Calculated properties

* MgPb2Br5Cl (Cm): PBEsol+D3(BJ) average electron effective mass 0.53 mₑ
* Cd4AsPAt2 (I-4): r2SCAN meta-GGA average electron effective mass 0.08 mₑ
* CsZnAs (P-6m2): vdW-DF3-opt2 (remark: doubtful: the gap is so narrow that the bands may be inverted) average electron effective mass 0.04 mₑ
* InGaSeTe (P3m1): r2SCAN+D4+SOC average electron effective mass 0.14 mₑ
* CsRbN3I (P4212): DFT (PBEsol) (remark: doubtful) average electron effective mass 0.67 mₑ
* Cs2NaAlBr6 (Fm-3m): DFT-LDA average electron effective mass 0.31 mₑ
* GaAlBAs3 (P3m1): WC (remark: doubtful: the gap is so narrow that the bands may be inverted) average electron effective mass 0.09 mₑ
* LiIn4F5 (I4/m): r2SCAN+rVV10 average electron effective mass 0.25 mₑ
* MgZn2Hg2Te5 (Imm2): r2SCAN meta-GGA average electron effective mass 0.08 mₑ
* BeHgMgSe3 (Imm2): r2SCAN-L average electron effective mass 0.16 mₑ
* InAlBAs3 (Pmn21): DFT-LDA (remark: doubtful: the gap is so narrow that the bands may be inverted) average electron effective mass 0.36 mₑ
* BaSrAs2 (P-6m2): r2SCAN meta-GGA average electron effective mass 0.21 mₑ
* Sc4InAlN6 (C2/m): r2SCAN meta-GGA average electron effective mass 0.43 mₑ
* ScGaCO (R-3m): HSE06 hybrid DFT average electron effective mass 0.65 mₑ
* MgAl2Se4 (P-42m): r2SCAN meta-GGA average electron effective mass 0.23 mₑ
* CdAlSbSe (R3m): MGGAC average electron effective mass 0.19 mₑ
* Cs2Na2HgSb2 (R-3m): r2SCAN meta-GGA average electron effective mass 0.29 mₑ
* CdMg4S2Te3 (Cm): SOGGA average electron effective mass 0.18 mₑ
* K2PdS2 (Cmc2_1): HSEsol average electron effective mass 0.70 mₑ
* LiNbRhGa (F-43m): mBJ average electron effective mass 0.25 mₑ
* Mg3ZnSi2O8 (R-3m): DFT (PBEsol) average electron effective mass 0.36 mₑ
* MgCdZn2Te4 (I-4): SCAN average electron effective mass 0.12 mₑ
* MgCd3SeS3 (R3m): r2SCAN+D3(BJ)-ATM average electron effective mass 0.18 mₑ
* Mg2Be4SeS5 (P1): optB86b-vdW average electron effective mass 0.40 mₑ
* KLuIn2Br6 (R3): HSE06 hybrid DFT average electron effective mass 1.03 mₑ
* BaZn2MgSi2O8 (P-3): BLYP average electron effective mass 0.39 mₑ
* Sb4S5 (P2_1): vdW-DF-C09 (remark: doubtful) average electron effective mass 1.21 mₑ
* Sb2TlO4F (C2/m): r2SCAN meta-GGA average electron effective mass 0.70 mₑ
* SrGe2Br3Cl3 (Cm): DFT-LDA (remark: doubtful) average electron effective mass 0.72 mₑ
* InGa5Te3Se3 (Cm): HSE06+D3(BJ) average electron effective mass 0.18 mₑ
* ZrSi5N8 (F-43m): GLLB-SC average electron effective mass 0.55 mₑ
* CsKCa2P2 (P4mm): SCAN average electron effective mass 0.31 mₑ